monoclinic HfO2, tin-barium pair (Sn_Hf–Ba_Hf), charge -1, spin 1/2, about C1 symmetry, nucleus: O with 1 O at 2.04 Å and 3 Hf at 2.11 to 2.23 Å, with the most spin by HSE -> p contribution to the site's PAW-sphere spin magnetisation 0.467 electrons